When a (100)-oriented Ta2ZrC3 surface (P2_1/m, monoclinic) (5.5 Å film) is calculated with GGA-PBEsol, the DOS within ~0.2 eV of E_F is 0.491 states/eV per atom.
When a (001)-oriented LiGe surface (I4_1/amd, tetragonal) (22.9 Å film) is calculated with GGA-PBE, the DOS within ~0.2 eV of E_F is 0.190 states/eV per atom.
We ran rSCAN on Cu2SeBr (R3m) and found that its DOS within ~0.2 eV of E_F is 0.506 states/eV per atom and its Fermi velocity averaged over the Fermi surface is 3.941 10⁵ m/s.
When a (010)-oriented Ta3CN2 surface (Amm2, orthorhombic) (4.5 Å film) is calculated with r²SCAN, the DOS within ~0.2 eV of E_F is 0.961 states/eV per atom.
We ran GGA-PBE on a (001)-oriented AgLi surface (I4_1/amd, tetragonal) (7.5 Å film) (remark: doubtful) and found that its DOS within ~0.2 eV of E_F is 0.269 states/eV per atom.
When a (001)-oriented film of nickel monosilicide (about 9 Å thick) is calculated with r²SCAN, the DOS within ~0.2 eV of E_F is 0.282 states/eV per atom.
We ran GGA-PBEsol on MgZrRuGa (F-43m) and found that its DOS within ~0.2 eV of E_F is 0.610 states/eV per atom, its Fermi velocity averaged over the Fermi surface is 4.433 10⁵ m/s, its Voigt–Reuss–Hill shear modulus is 41.33 GPa, its aggregate Young's modulus Y (VRH) is 112.2 GPa, its second-order elastic constant C11 is 156.7 GPa and its second-order elastic constant C12 is 119.0 GPa.
When AlY2Si2 (Immm, orthorhombic) is calculated with GGA-PBEsol, the DOS within ~0.2 eV of E_F is 0.483 states/eV per atom.
When ordered W0.5Mo0.5Si2 (P4/mmm, tetragonal) is calculated with GGA-PBE, the DOS within ~0.2 eV of E_F is 0.086 states/eV per atom.
We ran GGA-PBE on a (10-10)-oriented dhcp cobalt metal surface (6.5 Å film) and found that its DOS within ~0.2 eV of E_F is 1.123 states/eV per atom, its spin polarisation in the vicinity of the Fermi level is -76.48 % and its highest spin magnetic moment among all atomic sites is 1.802 μB.
When a (110)-oriented NiCoSi surface (F-43m, cubic) (9.5 Å film) is calculated with GGA-PBE, the DOS within ~0.2 eV of E_F is 1.406 states/eV per atom, the spin polarisation in the vicinity of the Fermi level is -59.02 % and the highest spin magnetic moment among all atomic sites is 1.637 μB.
We ran r²SCAN on the (100) surface of Pd2GeSi (Pmn21) (3.4 Å film) and found that its DOS within ~0.2 eV of E_F is 0.388 states/eV per atom.
When the (001) surface of rock-salt TiC (Fm-3m) (10.7 Å film) is calculated with revPBE, the DOS within ~0.2 eV of E_F is 0.157 states/eV per atom.
When AlCrB3 (Cm, monoclinic) is calculated with LDA (remark: doubtful), the DOS within ~0.2 eV of E_F is 0.165 states/eV per atom.
We ran GGA-PBE on a (100)-oriented Ni3Pd2 surface (C2/m, monoclinic) (11.2 Å film) and found that its DOS within ~0.2 eV of E_F is 1.629 states/eV per atom, its spin polarisation in the vicinity of the Fermi level is -79.37 % and its highest spin magnetic moment among all atomic sites is 0.862 μB.
We ran RPBE on a (11-20)-oriented WC-type niobium mononitride surface (14.8 Å film) and found that its DOS within ~0.2 eV of E_F is 0.352 states/eV per atom.
When a (11-20)-oriented hR6-calcium disilicide surface (3.9 Å film) is calculated with GGA-PBEsol, the DOS within ~0.2 eV of E_F is 0.471 states/eV per atom.
We ran LDA on a 2D slab of hafnium(IV) telluride (P-3m1, trigonal) (1 layer) and found that its DOS within ~0.2 eV of E_F is 0.294 states/eV per atom.
When a (110)-oriented NiPdCo2 surface (Pmmm, orthorhombic) (6.2 Å film) is calculated with r²SCAN, the DOS within ~0.2 eV of E_F is 0.821 states/eV per atom, the spin polarisation in the vicinity of the Fermi level is -69.18 % and the highest spin magnetic moment among all atomic sites is 2.062 μB.
We ran GGA-PBE on a (001)-oriented ordered ZrGe0.5Si1.5 surface (C2/m, monoclinic) (22.3 Å film) and found that its DOS within ~0.2 eV of E_F is 0.228 states/eV per atom.
When a (010)-oriented Al5Cu4Ag surface (Cm, monoclinic) (8.2 Å film) is calculated with GGA-PBEsol, the DOS within ~0.2 eV of E_F is 0.342 states/eV per atom.
We ran GGA-PBEsol on a (001)-oriented cobalt monoboride surface (Pnma, orthorhombic) (7.8 Å film) and found that its DOS within ~0.2 eV of E_F is 0.739 states/eV per atom.
We ran GGA-PBE on a (0001)-oriented hcp ruthenium metal surface (6.4 Å film) and found that its DOS within ~0.2 eV of E_F is 0.913 states/eV per atom.
We ran PBE+rVV10L on MnP-type platinum monogermanide and found that its DOS within ~0.2 eV of E_F is 0.256 states/eV per atom.
We ran GGA-PBE on a (11-20)-oriented Nb2Ta2CN3 surface (P3m1, trigonal) (4.5 Å film) and found that its DOS within ~0.2 eV of E_F is 0.844 states/eV per atom.
When a (100)-oriented film of Ni3CoSi4 (about 8 Å thick (on the ordered crystal's own axes), with Al for the outermost Si) is calculated with GGA-PBE, the DOS within ~0.2 eV of E_F is 0.650 states/eV per atom.
When the (100) surface of PtNiAl2 (Pmn21) (6.2 Å film) is calculated with GGA-PBE, the DOS within ~0.2 eV of E_F is 0.460 states/eV per atom.
When a (100)-oriented W3Ge2Si4 surface (Fmm2, orthorhombic) (4.6 Å film) is calculated with GGA-PBEsol, the DOS within ~0.2 eV of E_F is 0.643 states/eV per atom.
We ran revPBE on diiron arsenide (P4/nmm, tetragonal) and found that its DOS within ~0.2 eV of E_F is 0.969 states/eV per atom, its spin polarisation in the vicinity of the Fermi level is -74.70 % and its highest spin magnetic moment among all atomic sites is 2.224 μB. Experiment gives it an ordered moment of 1.28 μB (for Fe, 290 K, Fe I site).
We ran PBE+D3(BJ) on a sheet of MoSeTe (P21/m) (5 layers) and found that its DOS within ~0.2 eV of E_F is 0.354 states/eV per atom.
When a (111)-oriented α′-InAg3 surface (7.3 Å film) is calculated with r²SCAN+D4, the DOS within ~0.2 eV of E_F is 0.407 states/eV per atom.
When Fe2BaP2 (I4/mmm, tetragonal) is calculated with revPBE, the DOS within ~0.2 eV of E_F is 0.501 states/eV per atom.